First-principles data

At the PBEsol level, CaCd2ZnTe4 (R3m) shows an average electron effective mass of 0.10 m_0.
According to HISS+SOC, silver metaphosphate (AgPO$_3$) (C2/m) has an average electron effective mass of 0.52 m_0.
According to PBEsol+SOC, Cs2AuH5 (I4mm) has an average electron effective mass of 0.78 m_0.
According to HLE16, GaB$_2$P$_3$ (P3m1) has an average electron effective mass of 0.38 m_0.
According to optB88-vdW, PtS$_6$F$_2$ (C2/m) has an average electron effective mass of 1.02 m_0.
According to PBEsol, Na3AgBr3I (Cm) has an average electron effective mass of 0.35 m_0.
According to mTASK, KNaCu$_2$Se$_2$ (P-3m1) has an average electron effective mass of 0.18 m_0.
According to SCAN+rVV10, LuScIn$_2$N$_4$ (R-3m) has an average electron effective mass of 0.20 m_0.